compound  symmetry  functional  remark  result
monoclinic SnGeF$_{6}$  No. 12  r2SCAN meta-GGA  -  calculated direct gap E$_{g}$^dir 5.01 eV; calculated band gap with SOC 4.65 eV
hexagonal CsErS$_{2}$  No. 194  HSE06 hybrid DFT  4f levels left out  calculated direct gap E$_{g}$^dir 3.82 eV
trigonal RbScSnBr$_{6}$  No. 149  HSE06 hybrid DFT  -  calculated direct gap E$_{g}$^dir 3.63 eV; calculated band gap with SOC 3.50 eV; calculated lowest direct energy gap with spin–orbit effects 3.52 eV
triclinic AsOF$_{3}$ (arsenic oxytrifluoride)  No. 1  HSE06 hybrid DFT  -  calculated direct gap E$_{g}$^dir 5.90 eV; calculated band gap with SOC 5.90 eV
rhombohedral FrKBr$_{2}$  No. 166  r2SCAN+rVV10  -  calculated direct gap E$_{g}$^dir 4.50 eV; calculated band gap with SOC 4.32 eV; calculated lowest direct energy gap with spin–orbit effects 4.32 eV
monoclinic C$_{10}$H$_{15}$NO$_{3}$  No. 4  r2SCAN+rVV10  -  calculated direct gap E$_{g}$^dir 5.07 eV
tetragonal Sc$_{4}$CON$_{2}$  No. 139  HSE06 hybrid DFT  -  calculated direct gap E$_{g}$^dir 0.21 eV; calculated band gap with SOC 0.21 eV; calculated lowest direct energy gap with spin–orbit effects 0.21 eV
cubic Ba$_{2}$BiInO$_{6}$  No. 225  HSE06 hybrid DFT  -  calculated direct gap E$_{g}$^dir 0.89 eV; calculated band gap with SOC 0.90 eV; calculated lowest direct energy gap with spin–orbit effects 0.90 eV
triclinic CaB$_{4}$O$_{6}$F$_{2}$  No. 2  HSE06 hybrid DFT  -  calculated direct gap E$_{g}$^dir 7.80 eV; calculated band gap with SOC 7.73 eV
trigonal BaNiTeO$_{6}$  No. 149  HSE06 hybrid DFT  -  calculated direct gap E$_{g}$^dir 3.16 eV; calculated band gap with SOC 3.12 eV
trigonal Na$_{2}$IrBr$_{6}$  No. 162  HSE06 hybrid DFT  -  calculated direct gap E$_{g}$^dir 0.77 eV
CoMnCrO4  P4122  HSE06 hybrid DFT  -  calculated direct gap E$_{g}$^dir 3.32 eV
monoclinic K$_{2}$AgPaSe$_{4}$  No. 10  HSE06 hybrid DFT  -  calculated direct gap E$_{g}$^dir 1.64 eV; calculated band gap with SOC 1.37 eV; calculated lowest direct energy gap with spin–orbit effects 1.42 eV
rhombohedral ReCl$_{6}$ (rhenium hexachloride)  No. 148  HSE06 hybrid DFT  -  calculated direct gap E$_{g}$^dir 0.72 eV
trigonal Sr$_{2}$(BO$_{3}$)Br  No. 164  HSE06 hybrid DFT  -  calculated direct gap E$_{g}$^dir 4.72 eV; calculated band gap with SOC 4.72 eV
Tl3Sm2DyS6  C2/m  r2SCAN+rVV10  4f levels left out  calculated direct gap E$_{g}$^dir 2.26 eV; calculated band gap with SOC 1.79 eV; calculated lowest direct energy gap with spin–orbit effects 2.06 eV